amorphous Al2O3 with 7.2 OH per nm², carrying the product of O-H* + Ru(acac)2(CO)2 → O-Ru(acac)(CO)2* + Hacac, H2 adsorbed, simulation cell cross-section 2.22 nm²
functional: transition-state theory on HSE06-D3(BJ)//r2SCAN+rVV10
remark: not checked against measurements; one patch of a glass that a learned potential made; the slab has a lower form
Arrhenius E_des for intact molecular desorption at 250 °C: 0.60 eV
log10 of the rate coefficient for molecular desorption in s⁻¹ at 150 °C: 8.3
log10 of the rate coefficient for molecular desorption in s⁻¹ at 250 °C: 9.7
log10 of the rate coefficient for molecular desorption in s⁻¹ at 350 °C: 10.6
log10 of the rate coefficient for molecular desorption in s⁻¹ at 450 °C: 11.3